Calculated properties

hydroxylated α-Al2O3(0001) surface with 15.3 nm⁻² of bridging OH, reaction O-H* + GeH4 → O-GeH3* + H2 (first ligand exchange), 1.37 nm² cell | RPBE//r²SCAN+rVV10 (remark: not checked against measurements) | initial-state adsorption energy ΔE_ads (negative if energetically favourable) 0.13 eV | E(separated products) − E(separated reactants) 0.62 eV | energy of the separated products relative to the separated reactants for the best site identified 0.37 eV | energy of the adsorbed products relative to the separated reactants, prior to desorption 0.65 eV | ΔE_des (gaseous product) -0.04 eV
α-cristobalite SiO2(101) with a single-silanol surface concentration of 4.9 × 10¹⁴ cm⁻², reaction Zn-O-H* + GaMe3 → Zn-O-GaMe2* + CH4 (next cycle's ligand exchange; following O-H* + ZnMe2 → O-ZnMe* + CH4 and then O-ZnMe* + H2O → O-Zn(OH)* + CH4; the grafted Zn is bonded to one O and one OH of the surface), 1.63 nm² cell | HSE06-D3(BJ)//r²SCAN+rVV10 (remark: not checked against measurements) | initial-state adsorption energy ΔE_ads (negative if energetically favourable) -1.10 eV | E(separated products) − E(separated reactants) -1.24 eV | energy of the adsorbed products relative to the separated reactants, prior to desorption -1.34 eV | ΔE_des (gaseous product) 0.10 eV
β-Si3N4(0001) with 6.0 NH2 and 6.0 NH per nm², reaction N-SiHCl2* + NH2 → N-SiHCl(NH2)* + Cl (ligand's substitution by a radical; following N-H* + SiHCl3 → N-SiHCl2* + HCl; the grafted Si is bonded to one NH of the surface), 1.50 nm² cell | r²SCAN+rVV10 (remark: not checked against measurements; an electron probably moves on adsorption; the surface has already gained unpaired spins) | binding energy before reaction (negative if bound) -1.02 eV
H-covered Ge(001)-2×1, reaction SnCl4(g) + H* → SnCl3* + HCl(g) (exchange with a surface group; the two bonds swap partners) at a surface Ge atom, 2.56 nm² cell | r²SCAN+rVV10 (remark: not checked against measurements) | binding energy before reaction (negative if bound) -0.45 eV | energy of reaction between isolated reactants and isolated products -0.56 eV